Calculated properties

| Crystal | Symmetry | experiment | Functional | Formation energy per atom [eV per atom] |
|---|---|---|---|---|
| orthorhombic SnSe | Pmn2₁, no. 31 | SnSe (Pnma): formation enthalpy = -92 kJ/mol (298 K) | r2SCAN | -0.44 |
| trigonal CaB₆N₆Cl₂ | P3, no. 143 | - | r2SCAN+rVV10 | -1.67 |